beta-Si3N4 [P63/m], C_i center, ground-state structure at each charge state q; r2SCAN meta-GGA (remark: the supercell may bias an open shell's anisotropy; not checked against measurements); lowest principal value of the elastic dipole (positive if it expands the crystal) (charge -1, Fermi level at the valence band top): 1.8 eV; middle principal value of the elastic dipole (positive if it expands the crystal) (charge -1, Fermi level at the valence band top): 7.8 eV; highest principal value of the elastic dipole (positive if it expands the crystal) (charge -1, Fermi level at the valence band top): 14.1 eV
C [Fd-3m], interstitial Fe, in the lowest form on its migration path; r2SCAN meta-GGA (remark: this method missed its lab check); lowest principal value of the elastic dipole (positive if it expands the crystal) (charge +1, Fermi level at the valence band top): 20.2 eV; middle principal value of the elastic dipole (positive if it expands the crystal) (charge +1, Fermi level at the valence band top): 36.4 eV; highest principal value of the elastic dipole (positive if it expands the crystal) (charge +1, Fermi level at the valence band top): 72.2 eV